First-principles data

At the r²SCAN level, rhombohedral CoPd [#166] shows a formation energy per atom of 0.06 eV/atom.

At the HSE level, trigonal Ge5As2Te8 [#164] shows a calculated min. direct gap of 0.34 eV and a calculated energy gap including spin-orbit interaction of 0.10 eV.

At the r²SCAN level, orthorhombic ordered Mg0.75Zn0.25S [#31] shows a calculated density of 2.53 g/cc, an energy above the lowest-energy combination of other phases of 26 meV/atom and a cohesive energy Ec of 3.78 eV/atom.

According to r2SCAN+rVV10, monoclinic CsCaYTe3 [#11] has a B0 of 33 GPa.

At the r²SCAN level, triclinic Cu2Mo3Se4 [#2] shows a B0 of 52 GPa.

At the HSE level, NaCaScSe3 [C2/m] shows a calculated min. direct gap of 2.90 eV, a calculated density of 4.01 g/cc and an energy above the lowest-energy combination of other phases of 38 meV/atom.

At the r²SCAN level, the (112) surface of Mg15BeO16 [Cm] (remark: may be polar) shows a γ_surf of 1.54 J m-2.

According to r²SCAN, anti-CdI2-type Ag2F has a calculated density of 8.77 g/cc, an energy above the lowest-energy combination of other phases of -35 meV/atom, a cohesive energy Ec of 3.05 eV/atom and a N(EF) of 0.11 per eV per atom. In the lab, it shows a density of 8.57 g/cm³.

At the r²SCAN level, tetragonal FeCo2 [#123] shows a V/N of 11.3 Å³ per atom.

According to HSE, tetragonal LiSc2Ti2N5 [#76] has an energy above the lowest-energy combination of other phases of 21 meV/atom.

At the r²SCAN level, tetragonal CaHgMo2O8 [#82] shows a V/N of 13.0 Å³ per atom.

At the r²SCAN level, the (11-20) surface of Ba4Ag3Si20 [R3c] shows a γ_surf of 0.89 J m-2.